DFT results

| compound | symmetry | system | method | remark | result |
|---|---|---|---|---|---|
| C (carbon) | Fd-3m, No. 227 | (100) equi-biaxial tensile straining with free Poisson relaxation perpendicular to the plane | GGA-PBEsol | not checked against measurements | ideal biaxial strength (first peak of the true stress) 115.3 GPa; engineering biaxial strain at the peak stress 26 % |
| LiNbO3 (LN) | R3c, No. 161 | LiNbO3-type, equibiaxial tensile strain in the (0001) plane, relaxed along the plane normal | r2SCAN meta-GGA | not checked against measurements; in r2SCAN an instability sets in before the peak | ideal biaxial strength (first peak of the true stress) 11.9 GPa; engineering biaxial strain at the peak stress 10 %; ratio of the ideal strength to the biaxial modulus 0.052 |
| TiN | Fm-3m | in biaxial tension in (111), equal strains in the plane, free along its normal | RPBE | not checked against measurements; in r2SCAN an instability sets in before the peak | ideal biaxial strength (first peak of the true stress) 49.9 GPa; engineering biaxial strain at the peak stress 18 % |
| Ta (tantalum metal) | Im-3m, No. 229 | (100) equi-biaxial tensile straining with free Poisson relaxation perpendicular to the plane | RPBE | not checked against measurements; the functionals may not fail in the same way | ideal biaxial strength (first peak of the true stress) 5.95 GPa; engineering biaxial strain at the peak stress 3.5 % |